Calculated properties

## MoAu6Al [P4/mmm]
r2SCAN meta-GGA results
remark: not the ground state
average volume per atom: 17 Å³ per atom

## CdSrCs2Cl6 [Fm-3m], (110) biaxial strain, ε = -1.6%
r2SCAN meta-GGA results
static dielectric constant κ: 10

## Rh4W [I4/m]
r2SCAN meta-GGA results
average volume per atom: 14 Å³ per atom

## SnSrBr6 [Fm-3m]
DFT-LDA results
average electron effective mass: 0.29 m₀